Calculated properties

Calculations on SrCe3S6 in P21/m with r2SCAN+rVV10 yield a Fermi-level density of states of 1.07 per eV per atom.